Simulation summary

interstitial H in amorphous In-Si oxide (In:Si = 5:1), Fermi level at the conduction band minimum, against ½H2 / r2SCAN (remark: a learned potential made the glass; the activation energy is too high, to judge by measurements on In-Ga-Zn oxides) / standard deviation over samples of the lowest formation energy plus long-range migration barrier, charge +1 0.13 eV
AlH2(dmap) adsorbed on Al/Cu-terminated η2-CuAl(001) (axes b < c < a), dmap: 1-dimethylamino-2-propoxide / detailed balance with unit sticking on RPBE//rev-vdW-DF2 (remark: the same calculation in rev-vdW-DF2 missed its lab check on binding energies) / log10 k_des(200 °C) in s⁻¹ 4.7 / log10 k_des(300 °C) in s⁻¹ 7.1 / log10 k_des(400 °C) in s⁻¹ 8.8
amorphous TiB2 with one Ti atom replaced by Sn, averaged over sites / r2SCAN (remark: not checked against measurements; a learned potential made the glass; some hops differ from the host atom's; sites were chosen for an easy hop of the host's atom) / binding energy to a neighboring Ti vacancy (positive = attractive) 0.48 eV
amorphous In-Ga-Zn oxide (In:Ga:Zn = 2:1:2), O atom (bonded to 2 In and 1 Ga; 2.58 Å from the defect) at interstitial H (charge -1; as H on metal; nearest metals Zn at 1.6 Å, Ga at 1.8 Å, In at 2.8 Å, In at 3.1 Å and In at 3.3 Å) / r2SCAN (remark: not checked against measurements; a learned potential made the glass; usually not the lowest form at this charge; without the cell's charged background, about 0.2 eV higher per unit of positive charge; with the core hole its sign may differ) / initial-state ΔBE(O 1s) vs. the O mean in the defect-free film 0.32 eV / initial-state contribution to the O 1s binding energy shift, referenced to the same atom with no defect present -0.20 eV